monoclinic Ge2BiSbSe5 (space group Cm) (+0.5% uniaxial strain parallel to [100]) was studied in r2SCAN meta-GGA, where its lattice parameter a equals 12.92 Å, its cell parameter along the b axis equals 5.750 Å, its cell parameter along the c axis equals 9.114 Å, its mass per unit volume equals 5.809 g/cm^3, its mean distance to the closest neighbouring atom equals 2.611 Å and its minimum distance from Se to its nearest neighbors equals 2.490 Å.